Compound, Symmetry, Functional, Result
NaCa2YCl8, P2/m, r²SCAN+rVV10, first-neighbor distance r(Y–Cl) 2.63 angstrom; first-neighbor distance r(Ca–Cl) 2.67 angstrom; first-neighbor distance r(Na–Cl) 2.70 angstrom
Y10PdCd3, P63/mmc, r2SCAN meta-GGA, first-neighbor distance r(Y–Pd) 2.82 angstrom; first-neighbor distance r(Y–Cd) 3.13 angstrom
Li2MnCrF6, P1, r²SCAN+U, first-neighbor distance r(Li–F) 1.87 angstrom; first-neighbor distance r(Cr–F) 1.98 angstrom; first-neighbor distance r(Mn–F) 2.09 angstrom
SrCu4Ga4, I4/m, r2SCAN meta-GGA, first-neighbor distance r(Cu–Ga) 2.38 angstrom; first-neighbor distance r(Sr–Cu) 3.20 angstrom
YPdP, P21/m, r2SCAN meta-GGA, first-neighbor distance r(Pd–P) 2.52 angstrom; first-neighbor distance r(Y–P) 2.81 angstrom
Cs6PoO6, R-3, r2SCAN meta-GGA, first-neighbor distance r(Po–O) 2.09 angstrom; first-neighbor distance r(Cs–O) 2.84 angstrom
YAlB4, Cmmm, r2SCAN meta-GGA, shortest B–B bond length 1.72 angstrom; first-neighbor distance r(Al–B) 2.30 angstrom; first-neighbor distance r(Y–B) 2.64 angstrom
Co2IrBr8, P-1, r²SCAN+U+rVV10, first-neighbor distance r(Ir–Br) 2.46 angstrom; first-neighbor distance r(Co–Br) 2.50 angstrom
RhPtSb6, C2/m, r²SCAN+rVV10, first-neighbor distance r(Rh–Sb) 2.62 angstrom; first-neighbor distance r(Pt–Sb) 2.67 angstrom
LaYS2, P4/mmm, r2SCAN meta-GGA, first-neighbor distance r(La–S) 2.86 angstrom; first-neighbor distance r(Y–S) 2.86 angstrom
La2PdGa3, Fmmm, r2SCAN meta-GGA, shortest Ga–Ga bond length 2.50 angstrom; first-neighbor distance r(Pd–Ga) 2.59 angstrom; first-neighbor distance r(La–Pd) 3.21 angstrom
Sc2S3, P-3m1, r²SCAN+rVV10, first-neighbor distance r(Sc–S) 2.47 angstrom
KH3Se2O6, Pbcn, r²SCAN+rVV10, first-neighbor distance r(H–O) 1.01 angstrom; first-neighbor distance r(Se–O) 1.67 angstrom; first-neighbor distance r(K–O) 2.69 angstrom
AgScSnSe3, Cmcm, r2SCAN meta-GGA, first-neighbor distance r(Ag–Se) 2.52 angstrom; first-neighbor distance r(Sc–Se) 2.71 angstrom; first-neighbor distance r(Sn–Se) 2.75 angstrom
Sc3RuSi3, Pnma, r2SCAN meta-GGA, first-neighbor distance r(Ru–Si) 2.37 angstrom; shortest Si–Si bond length 2.43 angstrom; first-neighbor distance r(Sc–Si) 2.70 angstrom
C7H10N6O8S, P-1, r²SCAN+rVV10, first-neighbor distance r(H–O) 0.97 angstrom; first-neighbor distance r(H–N) 1.01 angstrom; first-neighbor distance r(C–H) 1.08 angstrom; first-neighbor distance r(O–N) 1.23 angstrom; first-neighbor distance r(C–O) 1.24 angstrom; first-neighbor distance r(C–N) 1.33 angstrom
C12H14Cl4N4O2Pt, P-1, r²SCAN+rVV10, first-neighbor distance r(N–H) 1.01 angstrom; first-neighbor distance r(C–H) 1.08 angstrom; first-neighbor distance r(C–O) 1.24 angstrom; shortest C–C bond length 1.38 angstrom; first-neighbor distance r(Pt–Cl) 2.31 angstrom
NaBeVO4, I-4, r2SCAN meta-GGA, first-neighbor distance r(Be–O) 1.62 angstrom; first-neighbor distance r(V–O) 1.71 angstrom; first-neighbor distance r(Na–O) 2.37 angstrom
AgMn4S8, F-43m, r2SCAN meta-GGA, first-neighbor distance r(Mn–S) 2.37 angstrom; first-neighbor distance r(Ag–S) 2.41 angstrom
BaInSn6, Amm2, r2SCAN meta-GGA, shortest Sn–Sn bond length 3.04 angstrom; first-neighbor distance r(In–Sn) 3.15 angstrom; first-neighbor distance r(Ba–Sn) 3.56 angstrom
Zr2RhZn16, R3m, r2SCAN meta-GGA, shortest Zn–Zn bond length 2.47 angstrom; first-neighbor distance r(Rh–Zn) 2.62 angstrom; first-neighbor distance r(Zr–Rh) 2.89 angstrom; first-neighbor distance r(Zr–Zn) 2.98 angstrom
SrMg3GeN4, Cm, r2SCAN meta-GGA, first-neighbor distance r(Ge–N) 1.82 angstrom; first-neighbor distance r(Mg–N) 2.01 angstrom; first-neighbor distance r(Sr–N) 2.66 angstrom
Sr2Au4Ga3Si, P-4m2, r2SCAN meta-GGA, first-neighbor distance r(Au–Ga) 2.59 angstrom; first-neighbor distance r(Au–Si) 2.59 angstrom; first-neighbor distance r(Sr–Ga) 3.41 angstrom
Tm2CuB4O10, P21/c, r2SCAN meta-GGA, first-neighbor distance r(B–O) 1.41 angstrom; first-neighbor distance r(Cu–O) 1.93 angstrom; first-neighbor distance r(Tm–O) 2.17 angstrom